Simulation summary

Crystal, Symmetry, System, Method, Remark, Result
reaction of adsorbed HI with adsorbed O to form adsorbed OH and adsorbed I on cobalt (0001), -, -, harmonic transition-state theory on RPBE//rev-vdW-DF2, "no saddle, as the path falls straight to the products", "log10 of the forward rate constant in s⁻¹ (200 °C, per site at unit coverages) 12.0; log10 of the forward rate constant in s⁻¹ (300 °C, per site at unit coverages) 12.1; log10 of the forward rate constant in s⁻¹ (400 °C, per site at unit coverages) 12.2; log10 of the backward rate constant in s⁻¹ (300 °C, per site at unit coverages) -1.9"
low-density amorphous InGaZnO₄ (5.53 g/cm³), -, "O atom (bonded to 1 Ga and 3 Zn; 3.66 Å from the defect) at an O vacancy holding two H (charge 0; as two H on metals; the missing O was bonded to 1 Ga and 2 Zn; nearest metals Zn at 1.7 Å, Ga at 2.2 Å, Zn at 2.6 Å, Zn at 3.3 Å and Ga at 3.7 Å)", HSE06 on r²SCAN geometries, such values missed their lab check; a learned potential made the glass; includes a lasting rearrangement of the glass, quadrupole coupling C_Q of ¹⁷O 2.27 MHz
elementary step SiCl₂CH₂CHCH₂* → CH₂CHCH₂* + SiCl₂* on NiSi(111) with mixed Ni/Si termination, -, -, RPBE//rev-vdW-DF2, the saddle has no imaginary mode on a rigid slab, activation barrier from the adsorbed reactant 1.44 eV
AlMe2(OiPr) adsorbed on amorphous SiO2 with 4.1 OH per nm², -, "coverage 0.69 per nm², intact", r²SCAN+rVV10, "one small patch, and a learned potential made the glass; the surface is metastable, as it has a lower form; at best metastable, as a reacted form is lower in r2SCAN+rVV10", deformation energy of the surface 2.90 eV; deformation energy of the adsorbate 1.19 eV; interaction energy of the deformed adsorbate and surface -5.97 eV; nonlocal dispersion term of the adsorption energy -0.45 eV
graphite cut parallel to the (0001) plane, -, "one impact of a neutral 36 eV Ar atom, incident along the normal, on a line that passes 0.70 Å from C at the top and 0.72 Å from C at the top, slab at 0 K, depths below the host's highest atom, negative above it", r²SCAN molecular dynamics, "one trajectory, not a mean", kinetic energy of the slab (at 225.5 fs) 10.10 eV
amorphous In-Ga-Zn oxide (In:Ga:Zn = 1:1:2), -, "O atom (bonded to 2 In, 1 Ga and 1 Zn; 3.67 Å from the defect) at interstitial H (charge +1; as a hydroxyl; nearest metals Ga at 2.4 Å, Ga at 2.6 Å, In at 2.8 Å, Zn at 3.1 Å and In at 3.3 Å)", LAK on r²SCAN geometries, such values missed their lab check; a learned potential made the glass, quadrupole coupling C_Q of ¹⁷O -2.04 MHz
amorphous oxide of In and Ga in the atomic ratio 1:2, -, "Ga atom (bonded to 5 O; 3.97 Å from the defect) at an O vacancy holding one H (charge -1; as H on metal; the missing O was bonded to 4 Ga; nearest metals Ga at 1.7 Å, Ga at 2.0 Å, Ga at 2.2 Å, Ga at 2.2 Å and Ga at 3.3 Å)", r2SCAN, "not checked against measurements; a learned potential made the glass; it may ionize in a larger cell; metals trap two of the electrons, and in HSE06 such forms are almost never as stable as charge +1; without the cell's charged background, about 0.2 eV higher per unit of positive charge; with the core hole its sign may differ", initial-state Ga 1s binding-energy shift (relative to its element's mean in the defect-free film) 0.04 eV; initial-state Ga 1s binding-energy shift (relative to the same atom without the defect) -0.07 eV
elementary step HCN* + * → CN* + H* on NiSi₂(111) with Si termination, -, -, RPBE//rev-vdW-DF2, not checked against measurements, reaction energy (each species adsorbed separately) -0.26 eV
Ru(0001) with no preadsorbed species, -, "band of the symmetric Ru-O stretch of O bonded to C and three Ru (mixed with the skeletal bend at Ru bonded to O and 9 Ru; motion of the slab's own bonds; one mode per cell) at the reacting site before the step OMe* + H* → MeOH (earlier: MeOH dissociates at a bond to H), 1.0 nm² cell", rev-vdW-DF2, such values missed their lab check in r2SCAN+rVV10, harmonic wavenumber 334 cm-1
gas-phase ion-pair formation e⁻ + nBuNH2 → nBu⁺ (rearranged) + NH2⁻ + e⁻, -, parent molecule: butylamine, PBE0-D3(BJ)//ωB97X-D3(BJ), not checked against measurements, thermochemical threshold energy at 0 K 10.00 eV
gaseous SnH2(NHMe2)⁺, -, "doublet, cation of: (dimethylamine)dihydridotin", ωB97X-D3(BJ), -, zero-point energy 2.971 eV
monoclinic HfZrO₄, Pc, "complex of substitutional tungsten on the hafnium site and a vacancy on the zirconium sublattice, polar orthorhombic phase, Hf and Zr in alternate (001) planes, charge -2, atom: W with 7 O at 1.78 to 2.58 Å, part of the defect", r2SCAN, -, Bader charge of W (ground state) 2.99 e
β-Ga₂O₃(-201) capped with amorphous SiO₂, -, Ga atom (bonded to 6 O at 1.87 to 2.12 Å; 2.5 Å into the β-Ga2O3 from the interface) in a stack, PBEsol ΔSCF on HSE06 geometries, atoms' shifts narrowly missed their lab check; one small model of the interface, core-level Ga 2p binding-energy shift (relative to the mean line inside the β-Ga2O3) -0.15 eV; initial-state part of the Ga 2p shift (relative to the mean line inside the β-Ga2O3) -0.25 eV; final-state (screening) part of the Ga 2p shift (relative to the mean line inside the β-Ga2O3) 0.10 eV
cubic Nb, Im-3m, "free-standing (100) slab, 1.83 nm thick,, 11 atomic layers", r2SCAN, -, density of states at the Fermi level 1.10 states/(eV atom)
clean Si(100)-p(2×2) surface with asymmetric dimers, -, "surface Si atom (bonded to 3 Si, and to Si of the adsorbate; 0.2 Å below the adsorbate-free surface's top heavy atom) beside reacted SiMe3F (split into C3H9Si (on Si) and F (on Si)), coverage 0.85 per nm²", PBEsol ΔSCF on r²SCAN+rVV10 geometries, "its lab check passed, but had no case like this; other products may be lower", "core-level Si 2p3/2 binding energy (from the vacuum level of the adsorbate-free surface, calibrated to one measured line) 104.25 eV; core-level Si 2p3/2 binding-energy shift (relative to the substrate's own line) -0.09 eV"
reactant complex of the gas-phase ligand exchange Pt(CH3)3Cp + AlH3 → PtH(CH3)2Cp + AlH2(CH3), -, singlet, ωB97X-D3(BJ), -, entropy at 298 K and 1 bar relative to the separated reactants -174.4 J/(mol K); Pt-Al distance (additional bond between the two reactants) 2.81 Å; Pt-Al Mayer bond order (additional bond between the two reactants) 0.24; C-Al distance (additional bond between the two reactants) 2.12 Å; C-Al Mayer bond order (additional bond between the two reactants) 0.54; total Hirshfeld charge on the first reactant's atoms 0.18 e
elementary step TaCl₃* + * → TaCl₂* + Cl* on TaSi₂(10-12) with Si termination, -, -, optB88-vdW//rev-vdW-DF2, the same calculation in rev-vdW-DF2 missed its lab check; the saddle is mainly another motion than the bond's breaking, energy of the transition state relative to the gas-phase reactant -3.75 eV
tetragonal (P42/nmc) Hf0.5Zr0.5O2 with Er on 6.25% of the cation sites and compensating vacancies on 1.56% of the O sites, -, "clamped to the polar phase's (111) plane at -2% biaxial strain, in its own lowest orientation, one quasi-random Hf15Zr15Er2O63 cell", r²SCAN+rVV10, "not checked against measurements; the tetragonal cell is distorted, and is tetragonal only on average", mean optical permittivity 4.84
amorphous Ga₂O₃, -, "O atom (bonded to 3 Ga; 3.09 Å from the defect) (the higher in coupling of 2 such) at an O vacancy (charge +2; the missing O was bonded to 3 Ga; nearest metals Ga at 2.6 Å, Ga at 2.8 Å, Ga at 2.8 Å, Ga at 3.0 Å and Ga at 3.2 Å)", HSE06 on r²SCAN geometries, such values missed their lab check; a learned potential made the glass, quadrupole coupling C_Q of ¹⁷O 7.35 MHz
thin melt-quenched TiN film on fcc Rh(111), -, "layer of 44 atoms per nm², mean of 2 samples, 100 Å² surface cell", PBEsol + Boltzmann transport, "the same calculation in r2SCAN missed its lab check; a learned potential made the layer; so thin a layer can crystallize, which makes the result depend on the cell", "diffuseness 1 - p of electron scattering (share of drift momentum lost, 0 if specular) 0.822; added resistivity times thickness per surface of a thick film 4.29 μΩ cm nm"
SnBr₂⁺ + H + 2e⁻ channel in electron ionization of gaseous SnHBr₂, -, -, CCSD(T)//ωB97X-D3(BJ), not checked against measurements, thermochemical threshold energy at 0 K 10.60 eV
gas-phase dissociative electron attachment e⁻ + GeMe3(NMe2) → GeMe3 + NMe2⁻, -, -, ωB97M-V//ωB97X-D3(BJ), not checked against measurements, thermochemical threshold energy at 0 K 2.76 eV
an antiparallel bilayer of PtS2 on H-MoTe2 in AbA BaC stacking, -, "sites lettered from the bottom, anions in capitals, strained to a common lattice", LDA, not checked against measurements, interlayer spacing between the facing atomic planes 3.035 Å; electrostatic potential step (vacuum above minus below) -338.2 mV; interlayer shear mode of rigid layers 18.7 cm-1; interlayer breathing mode of rigid layers 30.8 cm-1
Cu2O(100) with 5.6 bridging OH per nm² (a model of copper's native oxide), -, "reaction O-H* + HfCl4 → O-HfCl3* + HCl at a full inhibitor layer of (dimethylamino)trimethylsilane (bound by SiMe3(NMe2) + H* → SiC3H9* + C2H7N; 2.8 per nm²), 1.43 nm² cell", rev-vdW-DF2//r²SCAN+rVV10, not checked against measurements; the separated products may be too high, reaction energy (from the separated reactants to the separated products) 1.79 eV
gaseous RhOBr⁺, -, cation of: bromooxorhodium, ωB97M-V//ωB97X-D3(BJ), a ground state's spin is unsure, ground-state spin multiplicity 4
(010) surface of YF₃, -, "reaction Y* + 3 F* + Sn(acac)2(g) → Y vacancy + YF2(acac)(g) + SnF(acac)(g) at a top Y atom (originally bonded to 8 F), 1.66 nm² cell", RPBE//r²SCAN+rVV10, r2SCAN+rVV10 missed its lab check on which materials etch, overall reaction energy per atom removed 2.33 eV
LaCoAl4, Pmma, "r2SCAN structure, axes b < c < a", PBEsol + Boltzmann transport with a constant mean free path, the same calculation in r2SCAN missed its lab check; a component's sign depends on the scattering that is assumed, ordinary weak-field Hall coefficient at 295 K (negative if electron-like) (field along a) -11.0 ×10⁻¹⁰ m³/C; ordinary weak-field Hall coefficient at 295 K (negative if electron-like) (field along b) 0.064 ×10⁻¹⁰ m³/C; ordinary weak-field Hall coefficient at 295 K (negative if electron-like) (field along c) -2.51 ×10⁻¹⁰ m³/C; ordinary weak-field Hall coefficient at 295 K (negative if electron-like) (averaged over directions) -4.47 ×10⁻¹⁰ m³/C
gas-phase reaction In(iPr-amd)3 + H2O → In(OH)(iPr-amd)2 + HiPr-amd, -, "iPr-amd: N,N'-diisopropylacetamidinato", PBE0-D3(BJ), -, magnitude of the transition state's imaginary frequency 200 cm-1; O-H distance in the transition state (breaking bond) 1.108 Å; In-N distance in the transition state (breaking bond) 3.114 Å; N-H distance in the transition state (forming bond) 1.381 Å; In-O distance in the transition state (forming bond) 2.272 Å
free pair of neutral cadmium and indium atoms, -, "lowest electronic state found, relative to the separate atoms", scalar-relativistic r²SCAN, not checked against measurements, interaction energy (1.4 Å apart) 49.15 eV; interaction energy (1.5 Å apart) 32.28 eV; interaction energy (1.6 Å apart) 21.32 eV; interaction energy (1.8 Å apart) 9.160 eV; interaction energy (2 Å apart) 3.785 eV; interaction energy (2.2 Å apart) 1.353 eV
InP, -, "diffusion of indium-site germanium via indium vacancies, path: the lowest for long-range travel, charge -2", HSE06, the same calculation in r2SCAN missed its lab check, lowest principal value of the saddle's elastic dipole less the ground state's orientation average (positive if it expands the crystal) -4.1 eV; middle principal value of the saddle's elastic dipole less the ground state's orientation average (positive if it expands the crystal) -2.8 eV; highest principal value of the saddle's elastic dipole less the ground state's orientation average (positive if it expands the crystal) 5.3 eV
Sr3Rh8B6, Fmmm, "r2SCAN structure, axes a < b < c", PBEsol + Boltzmann transport with a constant mean free path, the same calculation in r2SCAN missed its lab check, ordinary weak-field Hall coefficient at 295 K (negative if electron-like) (field along a) 5.33 ×10⁻¹⁰ m³/C; ordinary weak-field Hall coefficient at 295 K (negative if electron-like) (field along b) 2.08 ×10⁻¹⁰ m³/C; ordinary weak-field Hall coefficient at 295 K (negative if electron-like) (field along c) 4.43 ×10⁻¹⁰ m³/C; ordinary weak-field Hall coefficient at 295 K (negative if electron-like) (averaged over directions) 3.95 ×10⁻¹⁰ m³/C
first transition state in the aqueous cleavage of the Si-C bond of Si(CH2SiH3)2F-CH2SiH3 (a cluster model of SiC or SiCO) by water, -, "3 further explicit waters, in pure water, associative path; at this point: Si-O forms", B3LYP-D4/C-PCM, -, Si-C distance (bond to the leaving group) 1.923 Å; magnitude of the imaginary frequency 88 cm-1; Si-O distance (forming bond) 2.010 Å; angle between the forming bond and the bond to the leaving group 84 degrees